Simulation summary

Formula & System & Functional & Remark & Result \\
\hline
Si dangling bond (three Si back bonds) near the interface of La-doped HfO2/SiO2/Si(001) & 0.7 Å deep in Si, interface 1, top SiO2/Si(001) interface & HSE06 & one site in one model; this method failed its lab check; includes rebonding & vertical CTL (0 → -1) referenced to the Si VBM 1.17 eV; reorganisation energy released in charge state -1 after vertical charge transition from 0 0.29 eV; vertical CTL (-1 → 0) referenced to the Si VBM 0.48 eV; reorganisation energy released in charge state 0 after vertical charge transition from -1 0.40 eV; ΔQ (0/-1) 6.4 amu^½ Å \\
near-interfacial V_Si center in a HfO2-on-Si(001) stack & at a depth of 4.6 Å in the Si from interface 1, between its upper (001) surface and HfO2, site bound to 4 Si & HSE06 & one site in one model; one charge is only metastable; the defect moves or rebonds away from this site; not converged with the cell's size; this method missed its lab check & vertical CTL (-1 → -2) referenced to the Si VBM 1.46 eV; reorganisation energy released in charge state -2 after vertical charge transition from -1 0.24 eV; vertical CTL (-2 → -1) referenced to the Si VBM 0.98 eV; reorganisation energy released in charge state -1 after vertical charge transition from -2 0.24 eV; ΔQ (-1/-2) 2.9 amu^½ Å \\
near-interfacial nitrogen vacancy in the Si3N4/Si(111) system & distance to interface 2 = 1.2 Å, in a-Si3N4, Si coordination number 3 & HSE06 & one site in one model; this method missed its lab check; includes rebonding & vertical CTL (0 → +1) referenced to the Si VBM 0.12 eV; reorganisation energy released in charge state +1 after vertical charge transition from 0 0.39 eV; ΔQ (+1/0) 8.0 amu^½ Å \\
SiO2 on Si(110) & Si dangling bond (backed by three Si, a centre of the Pb family) near the interface, 0.9 Å into the Si from interface 2 & HSE06 & one site in one model; this method failed its lab check & vertical CTL (+1 → 0) referenced to the Si VBM 0.34 eV; reorganisation energy released in charge state 0 after vertical charge transition from +1 0.18 eV; vertical CTL (0 → +1) referenced to the Si VBM -0.07 eV; reorganisation energy released in charge state +1 after vertical charge transition from 0 0.22 eV; ΔQ (+1/0) 1.9 amu^½ Å \\